Computed values

Al3Ta-on-Al3Ta(110) thermal ALD (Al termination, Ta(N(CH3)2)5 first, AlI3 second, H2 third), doses: 10 Pa for 2 s then 100 Pa for 10 s then 100 Pa for 10 s, with 5 s purges by a mean-field microkinetic model on RPBE//rev-vdW-DF2 (worse than guessing on published processes) (remark: this model missed its lab check; the model has no sink for the precursor's carbon, so any that stays limits growth; saturation is unsure, as dense layers rebuild the surface; no growth of Al3Ta; that may be false, as this functional puts deposition too far uphill) => net Al growth per cycle at 100 °C 0.00 atoms/nm², net Ta growth per cycle at 100 °C 0.00 atoms/nm², net Al growth per cycle at 400 °C -0.059 atoms/nm², net Ta growth per cycle at 400 °C -0.018 atoms/nm²
thermal ALD of RuAl on Al-terminated RuAl(100) from RuH2(PF3)4, then Al(C2H5)3, doses: 10 Pa for 2 s then 100 Pa for 10 s, with 5 s purges by a mean-field microkinetic model on optB88-vdW//rev-vdW-DF2 (worse than guessing on published processes) (remark: this model missed its lab check; growth from the precursor alone may be false; the cycles deposit an excess of the co-reactant's metal, off the film's composition, with solid AlP favoured; the co-reactant alone keeps depositing its own metal) => net Al growth per cycle at 400 °C 170 atoms/nm², net Ru growth per cycle at 400 °C 0.30 atoms/nm²
thermal ALD of Al3Sc on Al/Sc-terminated Al3Sc(111) from Sc(MeCp)3, then AlI3, then H2, doses: 10 Pa for 2 s then 100 Pa for 10 s then 100 Pa for 10 s, with 5 s purges by a mean-field microkinetic model on optB88-vdW//rev-vdW-DF2 (worse than guessing on published processes) (remark: this model missed its lab check; growth from the precursor alone may be false; the precursor already loosens a ligand as it lands; the model has no sink for the precursor's carbon, so any that stays limits growth; etching, with solid C favoured; that may be false, as this functional puts deposition too far uphill; the amount may depend on the film's assumed reach; the precursor alone deposits more if its residues can form a compound) => net Al growth per cycle at 400 °C -11 atoms/nm², net Sc growth per cycle at 400 °C -3.8 atoms/nm²
thermal ALD of RhAl on Al/Rh-terminated RhAl(110) from [RhCl(CO)2]2, then AlH3(N(CH3)3), doses: 10 Pa for 2 s then 100 Pa for 10 s, with 5 s purges by a mean-field microkinetic model on optB88-vdW//rev-vdW-DF2 (worse than guessing on published processes) (remark: this model missed its lab check; growth from the precursor alone may be false; the model has no sink for the precursor's carbon, so any that stays limits growth; unlimited, CVD-like growth from an endless supply of gas, off the film's composition, with solid C favoured; the amount may depend on the film's assumed reach; the co-reactant alone keeps depositing its own metal) => net Al growth per cycle at 200 °C 64000 atoms/nm², net Rh growth per cycle at 200 °C 38 atoms/nm², net Al growth per cycle at 300 °C 3.9e+06 atoms/nm², net Rh growth per cycle at 300 °C 53 atoms/nm², net Al growth per cycle at 400 °C 1.1e+07 atoms/nm², net Rh growth per cycle at 400 °C 160 atoms/nm²
thermal ALD of Al3Ti on Al-terminated Al3Ti(110) using TiCl4 and then Al(CH3)3, doses: 10 Pa for 2 s then 100 Pa for 10 s, with 5 s purges by a mean-field microkinetic model on r2SCAN+rVV10//rev-vdW-DF2 (worse than guessing on published processes) (remark: this model missed its lab check; saturation is unsure, as dense layers rebuild the surface; the cycles deposit an excess of the co-reactant's metal, with solid C favoured; the co-reactant alone keeps depositing its own metal) => net Al growth per cycle at 400 °C 28 atoms/nm², net Ti growth per cycle at 400 °C 0.00 atoms/nm²
thermal-mode ALD of IrAl, step 1 IrF6, step 2 Al(CH3)3, step 3 H2, on the IrAl(110) growth surface with both Al and Ir in the terminating layer, doses: 10 Pa for 2 s then 100 Pa for 10 s then 100 Pa for 10 s, with 5 s purges by a mean-field microkinetic model on RPBE//rev-vdW-DF2 (worse than guessing on published processes) (remark: this model missed its lab check; some by-products' volatility is assumed; saturation is unsure, as dense layers rebuild the surface; no growth of IrAl; that may be false, as this functional puts deposition too far uphill; not yet steady) => net Al growth per cycle at 100 °C -0.094 atoms/nm², net Ir growth per cycle at 100 °C 0.00 atoms/nm²
thermal ALD of CoAl on Al/Co-terminated CoAl(110) from Co(iPr-dad)2, then Al(N(CH3)2)3, then H2, doses: 10 Pa for 2 s then 100 Pa for 10 s then 100 Pa for 10 s, with 5 s purges, iPr-dad: 1,4-diisopropyl-1,4-diazabutadiene by a mean-field microkinetic model on optB88-vdW//rev-vdW-DF2 (worse than guessing on published processes) (remark: this model missed its lab check; the model has no sink for the precursor's carbon, so any that stays limits growth; no growth of CoAl, with solid AlN favoured; that may be false, as this functional puts deposition too far uphill) => net Al growth per cycle at 100 °C 0.00 atoms/nm², net Co growth per cycle at 100 °C 0.00 atoms/nm²
thermal ALD of CuAl2 on Al-terminated θ-CuAl2(001) from [Cu(Me-amd)]2, then AlI3, then H2, doses: 10 Pa for 2 s then 100 Pa for 10 s then 100 Pa for 10 s, with 5 s purges, Me-amd: N,N'-dimethylacetamidinate by a mean-field microkinetic model on r2SCAN+rVV10//rev-vdW-DF2 (worse than guessing on published processes) (remark: this model missed its lab check; growth from the precursor alone may be false; the precursor already loosens a ligand as it lands; the model has no sink for the precursor's carbon, so any that stays limits growth; saturation is unsure, as dense layers rebuild the surface; no growth of CuAl2, with solid C favoured; that may be false, as this functional puts deposition too far uphill; not yet steady) => net Al growth per cycle at 200 °C 0.00 atoms/nm², net Cu growth per cycle at 200 °C 0.00 atoms/nm², net Al growth per cycle at 300 °C 0.00 atoms/nm², net Cu growth per cycle at 300 °C 0.058 atoms/nm²
TiAl growth by thermal ALD from TiI4 followed by Al(CH3)3 and finally H2 on a γ-TiAl(110) substrate with Al termination, doses: 10 Pa for 2 s then 100 Pa for 10 s then 100 Pa for 10 s, with 5 s purges by a mean-field microkinetic model on r2SCAN+rVV10//rev-vdW-DF2 (worse than guessing on published processes) (remark: this model missed its lab check; saturation is unsure, as dense layers rebuild the surface; the slab's lower magnetic state isn't used; no growth of TiAl, with solid C favoured; that may be false, as this functional puts deposition too far uphill; not yet steady) => net Al growth per cycle at 300 °C 0.00 atoms/nm², net Ti growth per cycle at 300 °C 0.00 atoms/nm²